Simulation summary

Task: estimate the r2SCAN result for Ca2NiPtP2 in Pmc2_1 (along: 0 0 1).
Answer: ideal tensile strength 7.6 GPa and tensile strain at the peak stress 6 %

Q: What does r²SCAN+rVV10 give for HfZr2Rh3 in Immm (along: 0 0 1)?
A: The ideal tensile strength is 18.0 GPa and the tensile strain at the peak stress is 20 %.